With r²SCAN+rVV10, we obtain for Al_5 cluster on β-Si₃N₄(101̄0) with 4.5 NH₂ and 4.5 NH groups per nm² (most stable structure that is 3D or stands on the surface) a min. d(Al–Al), intracluster of 2.51 Å, a shortest bond length to surface N of 2.00 Å, a Σm_Hirshfeld over the cluster atoms (spin only) of 1.0 μB and a metal–support adhesion energy of the whole cluster, with the free cluster held in its adsorbed shape (positive if bound) of 3.33 eV.